Task: estimate the r²SCAN+rVV10 result for the etch step (*Si)SiCl3 → *SiCl + SiCl2(g) (SiCl2 leaving; once the site has reacted with 2 HCl) on Cl-terminated Si₀.₅Ge₀.₅(100)-(2×1) with one Cl per dimer atom (reactive Si, pre-reaction bond lengths Cl 2.04, Cl 2.04, Cl 2.04, Si 2.38 Å, 2.04 Å and 2.38 Å bonds broken, 1.22 nm² supercell) (remark: includes the strain of a crowded layer; one random arrangement of the alloy).
Answer: μ_⊥(TS) − μ_⊥(initial surface) per cell, positive toward the vacuum -0.02 e Å and transition-state Hirshfeld charge of the reacting chlorine atom -0.05 e

Q: What does r²SCAN+rVV10 give for the etch step (*O)3Si(NH2) + HF(g) + H2O(g) → (*O)2SiF(NH2) + *OH + H2O(g) (HF breaking the Si-O back bond, with H2O as the proton's relay) on α-cristobalite SiO₂(101) surface with 4.9 NH₂ groups per nm² (lateral cell size: 1.63 nm²) (remark: the surface is metastable, as it has a lower form)?
A: The dipole moment change Δμ_z per cell (z pointing out of the surface, after minus before the step, any volatile product removed) is -0.43 e Å.